DFT results

LaYBC2 in I4mm, (100) surface, 7.5 Å film by HSE12 → calculated band gap 0.2 eV
Hf$_{3}$NbAg$_{4}$Ge$_{8}$ in I4mm, #107 by DFT-HSE06 → calculated band gap 0.0 eV
TaCu5, (101) film, about 10 Å thick ({301} on the underlying tetragonal axes), with Rh for the outermost Cu by DFT-HSE06 → calculated band gap 0.0 eV
CdAt$_{2}$ in R$\bar{3}$m, #166, free-standing 2D crystal, 3-layer slab by PBEsol+D3 → calculated band gap 1.5 eV
Zr2ZnAl, (010) film, about 8 Å thick (on the ordered crystal's own axes), with Mg for the outermost Al by DFT-HSE06 → calculated band gap 0.0 eV
Fe6Co, (11-20) film, about 10 Å thick ({321} on the underlying cubic axes), with Ru for the outermost Fe by DFT-r2SCAN → calculated band gap 0.0 eV
Au$_{3}$Ag$_{2}$In in Pmmn, #59, (100) facet, slab thickness = 7.2 Å by r2SCAN+SOC → calculated band gap 0.0 eV
SrCaAg2As2 in P-3m1 by r2SCAN+rVV10 (remark: doubtful: the gap is so narrow that the bands may be crossed or inverted) → calculated band gap 0.1 eV
Ta$_{4}$SiSe$_{8}$ in F$\bar{4}$3m, #216 by r2SCAN+SOC → calculated band gap 0.0 eV
VCr$_{7}$ in Cmmm, #65 by DFT-HSE06 → calculated band gap 0.0 eV
ZrTa$_{2}$WC$_{4}$ in R3m, #160, (11$\bar{2}$0) facet, slab thickness = 4.7 Å by DFT-HSE06 → calculated band gap 0.0 eV
HfRhGe in P$\bar{6}$2m, #189, (10$\bar{1}$0) facet, slab thickness = 5.7 Å by DFT-HSE06 → calculated band gap 0.0 eV